Calculated properties

α-quartz SiO2, (H_{i}–P_{Si}) defect complex, charge -1, spin 1/2, about C1 symmetry, nucleus: O with 1 Si at 1.59 Å and 1 P at 1.72 Å, 1.72 Å from the atom with the most spin | r2SCAN on HSE06 geometries (remark: this charge is never the stable one; in a test radical the isotropic part was over 25% off the all-electron value) | isotropic part of the ¹⁷O hyperfine tensor -75.7 MHz | ¹⁷O axial hyperfine parameter b with A∥ = a + 2b -10.0 MHz
monoclinic HfO2 [P21/c], v_{O}, charge +1, spin 1/2, on the O site with 3 Hf at a mean 2.08 Å, about C1 symmetry, nucleus: O with 3 Hf at 2.05 to 2.11 Å, 3.65 Å from the atom with the most spin | PBEsol on HSE06 geometries | isotropic part of the ¹⁷O hyperfine tensor -9.13 MHz | ¹⁷O axial hyperfine parameter b with A∥ = a + 2b -2.66 MHz | ¹⁷O quadrupole coupling constant 0.72 MHz | N↑ − N↓ in the atom's Voronoi cell 0.042 electrons